CdNaSi in P4/nmm by r²SCAN+rVV10 => density of states within about 0.2 eV of the Fermi energy 0.356 states/eV per atom
GaZn2Sc in Cmcm, on the lattice of YZn2Ga by WC => density of states within about 0.2 eV of the Fermi energy 0.381 states/eV per atom
Y3NiZn2Al3 in P-62m by HSE06 => density of states within about 0.2 eV of the Fermi energy 0.406 states/eV per atom
Sn2FeNb6 in P-62m by r²SCAN+rVV10 => density of states within about 0.2 eV of the Fermi energy 0.693 states/eV per atom
Fe4PtNi in Cmmm, +0.8% biaxial strain in the (001) plane by MVS => density of states within about 0.2 eV of the Fermi energy 0.854 states/eV per atom, spin polarization near E_F -68.46 %, largest atomic spin magnetic moment 2.947 μ_B
AlHgAg2Sc4 in R-3m, on the lattice of Sc4Ag2ZnAl by r2SCAN => density of states within about 0.2 eV of the Fermi energy 0.697 states/eV per atom, isotropic shear modulus μ (Hill approximation) 36.47 GPa, isotropic Young's modulus in the Voigt–Reuss–Hill (VRH) scheme 97.65 GPa, elastic constant C11 169.6 GPa, elastic constant C12 73.92 GPa, elastic constant C13 58.14 GPa
OsCl2F6 in R-3 by optB88-vdW+SOC (remark: doubtful: the average over energy may be far from the value at the Fermi level itself, and can even change the other way) => density of states within about 0.2 eV of the Fermi energy 0.712 states/eV per atom
CrV2ZnN in P4/mmm, on the lattice of CrFe2ZnN by AM05 => density of states within about 0.2 eV of the Fermi energy 1.232 states/eV per atom, largest atomic spin magnetic moment 0.000 μ_B
Sn4InNi2Au in P-3m1 by HSE06 => density of states within about 0.2 eV of the Fermi energy 0.356 states/eV per atom
Cu2Sb-type MnAlGe in P4/nmm by HSE06 => density of states within about 0.2 eV of the Fermi energy 0.261 states/eV per atom, spin polarization near E_F -12.17 %, largest atomic spin magnetic moment 3.848 μ_B [lab value: ordered moment = 1.7 μB (Cu2Sb type, for Mn, M(I) site)]
FeSi in Pm-3m by r2SCAN => density of states within about 0.2 eV of the Fermi energy 0.326 states/eV per atom, average band velocity magnitude at E_F 1.711 10⁵ m/s
Al5Co4Ta in P4/mmm, +1% biaxial strain in the (001) plane by HISS => density of states within about 0.2 eV of the Fermi energy 0.233 states/eV per atom
IrTa in Pnma by PBEsol => density of states within about 0.2 eV of the Fermi energy 0.550 states/eV per atom, isotropic shear modulus μ (Hill approximation) 97.40 GPa, isotropic Young's modulus in the Voigt–Reuss–Hill (VRH) scheme 260.2 GPa, VRH Poisson's ratio 0.336, longitudinal wave speed c_L in a polycrystal 4.495 km s⁻¹, isotropic aggregate V_S 2.236 km s⁻¹
Ta3W2Nb4 in P-3m1 by vdW-DF-C09 (remark: doubtful) => density of states within about 0.2 eV of the Fermi energy 1.011 states/eV per atom
AuZn2 in Immm by optB88-vdW (remark: doubtful: it relaxed to a cell whose proportions differ from the given one's by over 8%) => density of states within about 0.2 eV of the Fermi energy 0.252 states/eV per atom, average band velocity magnitude at E_F 12.32 10⁵ m/s, isotropic shear modulus μ (Hill approximation) 26.29 GPa, isotropic Young's modulus in the Voigt–Reuss–Hill (VRH) scheme 73.61 GPa, VRH Poisson's ratio 0.400, longitudinal wave speed c_L in a polycrystal 3.636 km s⁻¹
1T-NbS2 in P-3m1, +1.2% uniaxial strain along [1-100] by GFN1-xTB (tight binding) => density of states within about 0.2 eV of the Fermi energy 1.120 states/eV per atom, average band velocity magnitude at E_F 2.048 10⁵ m/s, energy relative to the unstrained structure 0.712 meV per atom, uniaxial stress (tension positive) 1.079 GPa